DFT results

plumbous oxide in P4/nmm, isolated sheet, 2-layer stack
functional: LDA
electron affinity (EA): 2.78 eV

NiPtGeSi in Pm
functional: optB88-vdW
cell volume per atom: 15.0 A^3/atom

ordered Si<sub>0.5</sub>Ge<sub>2.5</sub>N<sub>4</sub> in Pm, neutral Ge vacancy (V<sub>Ge</sub>) (site 3 of 5), 28-site supercell, all Δμ = 0 relative to the elemental phases
functional: r2SCAN
energy of formation: 9.07 eV

In<sub>4</sub>GaAlP<sub>6</sub> in Pm
functional: PET-OMat-S (machine-learned potential)
v<sub>L</sub> (polycrystal): 5.149 km s⁻¹
transverse acoustic velocity v<sub>T</sub> in polycrystalline form: 2.893 km s⁻¹
θ<sub>D</sub> from the mean sound velocity: 330.3 K

galaxite (manganese(II) aluminate)
functional: PBEsol
largest atomic spin magnetic moment: 4.327 μ_B
experimental value: ordered moment = 3.91 μB (cubic, for Mn, 4.2 K)

InAl<sub>3</sub>As<sub>3</sub>P in Cm
functional: PBEsol
highest phonon frequency at q = 0 for the cell used in the calculation: 409.6 cm^-1
InAl<sub>3</sub>P<sub>4</sub>–InAl<sub>3</sub>As<sub>4</sub> mixing energy (I-42m endmembers as reference): 2.783 meV/atom

ZnPb in Pm-3m, neutral Zn-on-Pb antisite defect (Zn<sub>Pb</sub>), 32-atom supercell
functional: PBE
mean density of states in a window of roughly ±0.4 eV centred on E<sub>F</sub>: 0.442 states/eV per atom

lithium metaniobate(001) surface in C2/c, 4.9 Å thick film
functional: SevenNet-0 (machine-learned potential)
surface formation energy: 1.26 J m-2

PdPt<sub>5</sub>Ge<sub>3</sub> in Amm2
functional: MACE-MPA-0 (machine-learned potential)
lowest zone-center optical phonon frequency (negative if imaginary): 42.29 cm^-1

B<sub>3</sub>P<sub>2</sub>N in Cmcm, isolated sheet, 1 layer thick
functional: HSE06
electron affinity (EA): 3.18 eV

Ga<sub>2</sub>Al<sub>2</sub>Sb<sub>3</sub>As(11-20) surface in R3m, 4.3 Å thick film
functional: PBE
average nearest-neighbour interatomic distance: 2.565 angstrom
slab thickness between the outermost nuclei: 2.866 angstrom
shortest interatomic distance: 2.434 angstrom

Al<sub>3</sub>P<sub>2</sub>As in Cm
functional: GFN1-xTB (tight binding)
B<sub>0</sub>: 69 GPa

CsRbBa<sub>2</sub>I<sub>6</sub> in Pmn2<sub>1</sub>
functional: PET-MAD-S 1.6 (machine-learned potential)
transverse acoustic velocity v<sub>T</sub> in polycrystalline form: 1.181 km s⁻¹
θ<sub>D</sub> from the mean sound velocity: 107.4 K

Co2GeSi in P21, (001) surface, 4.5 Å film
functional: r2SCAN
surface formation energy: 1.96 J m-2

marcasite-type nickel diantimonide(010) surface, 15.9 Å thick film
functional: r2SCAN
vacuum work function: 4.58 eV

Pb5S4Se in I4/mmm, (100) surface, 8.3 Å film
functional: HSE06
theoretical band gap: 1.64 eV

MnPd<sub>2</sub>Li in Fm-3m
functional: PBEsol
mean density of states in a window of roughly ±0.4 eV centred on E<sub>F</sub>: 0.329 states/eV per atom
spin polarization near E<sub>F</sub>: -7.98 %
largest atomic spin magnetic moment: 3.784 μ_B

YVSi<sub>2</sub> in Pmc2<sub>1</sub>
functional: LDA
remark: doubtful
mean density of states in a window of roughly ±0.2 eV centred on E<sub>F</sub>: 0.438 states/eV per atom

Ga3PAs2 in Pmn21, (100) surface, 5.9 Å film
functional: HSE06@PBE
VBM depth below vacuum: 5.51 eV

SrCaTi<sub>2</sub>O<sub>6</sub>(100) surface in I-42m, 10.9 Å thick film
functional: r2SCAN
surface formation energy: 1.10 J m-2

AlIn<sub>3</sub>Sb<sub>3</sub>N in R3m
functional: MACE-MPA-0 (machine-learned potential)
Hill-averaged shear modulus G<sub>H</sub>: 16.08 GPa
modulus of elasticity (Hill average): 43.69 GPa
highest phonon frequency at q = 0 for the cell used in the calculation: 550.4 cm^-1
In<sub>4</sub>Sb<sub>3</sub>N–Al<sub>4</sub>Sb<sub>3</sub>N mixing energy (P-43m endmembers as reference): -15.26 meV/atom
Voigt-Reuss-Hill Poisson ratio ν<sub>VRH</sub>: 0.358
v<sub>L</sub> (polycrystal): 3.618 km s⁻¹

ordered In<sub>0.75</sub>Ga<sub>0.25</sub>Se in Cm, isolated sheet, 2-layer stack
functional: HSE06@PBE
theoretical band gap: 1.69 eV

Ca<sub>2</sub>CuAl<sub>7</sub> in Cmm2, substitutional Zn on the Al site (Zn<sub>Al</sub>) (site 5 of 5), 1/21 substitution
functional: PBEsol
mean density of states in a window of roughly ±0.4 eV centred on E<sub>F</sub>: 0.274 states/eV per atom

BaSn3 in P63/mmc, (0001) surface, 10.8 Å film
functional: r2SCAN
remark: doubtful
mean density of states in a window of roughly ±0.2 eV centred on E<sub>F</sub>: 0.285 states/eV per atom

IrCoSi2 in P21
functional: r2SCAN
remark: doubtful: it includes the strain energy of another functional's geometry
E<sub>f</sub>: -0.52 eV/atom

Ga<sub>3</sub>SbAs<sub>2</sub> in P3m1, neutral native Ga interstitial (Ga<sub>i</sub>), 24-site supercell, all Δμ = 0 relative to the elemental phases
functional: r2SCAN
remark: doubtful: it includes the strain energy of another functional's geometry
energy of formation: 2.06 eV

2H-plumbous iodide, ε<sub>biaxial</sub> = -3%, strain plane (0001)
functional: rev-vdW-DF2
a: 4.434 angstrom
cell length c: 7.222 angstrom
experimental value: unstrained PbI2 (P-3m1): a = 4.54 Å

titanium monosulphide, film with its surfaces parallel to the (10-10) planes, around 8 angstroms thick, outermost sulfur swapped out for tellurium
functional: revPBE
vacuum work function: 3.89 eV

RuCoIr<sub>2</sub>Si<sub>8</sub> in Cmmm
functional: PBEsol
mean density of states in a window of roughly ±0.4 eV centred on E<sub>F</sub>: 0.422 states/eV per atom

CoNiGe<sub>2</sub> in Pmc2<sub>1</sub>
functional: r2SCAN
a: 3.386 angstrom
unit-cell parameter b: 5.905 angstrom
cell length c: 5.229 angstrom
calculated density: 8.350 g/cm^3
average nearest-neighbour interatomic distance: 2.318 angstrom
shortest interatomic distance: 2.313 angstrom

Fe2As in P4/nmm, (001) surface, 11.6 Å film
functional: PBEsol
surface formation energy: 1.05 J m-2

InGaO3 in R-3, (0001) surface, 14.1 Å film
functional: PBEsol
surface formation energy: 1.19 J m-2